compound	symmetry	case	functional	E_surf [J/m^2]
Zr5Bi	Cmmm	(010) surface	DFT (r2SCAN)	1.1